Compound; System; Functional; Remark; Thermodynamic charge-state transition energy (+1/-1) from the valence band top of GaAs [eV]
H_i near the Al2O3/GaAs(001) interface with As termination; 1.0 Å into GaAs, measured from its bottom As-terminated (001) boundary with Al2O3 (interface 2), bonds to As: 1 at q = +1, 1 at q = -1; TASK; "one site in one model; the same calculation in HSE06 missed its lab check"; 0.93